DFT results

1. NbSn4S8Se2 (P-3m1), Bi substituting for Se, 1 in 6: r2SCAN+D3(BJ) relative change in volume per atom 2.115 %
2. AlLiFr₂F₆ (P3̄m1), Ba incorporated on the Fr sublattice (Ba_Fr), substitution level 1/6: DFT (r2SCAN) (remark: doubtful) relative change in volume per atom 4.262 %
3. cubic strontium titanate (Pm3̄m), Au incorporated on the Ti sublattice (Au_Ti), 25% Au doping: DFT (r2SCAN) (remark: doubtful) relative change in volume per atom 2.885 %
4. germanium (Ge) (P3̄m1), Rh substitutional (Rh_Ge), substitution level 1/36: DFT (r2SCAN) (remark: doubtful: the cell may not be fully relaxed) relative change in volume per atom 0.159 %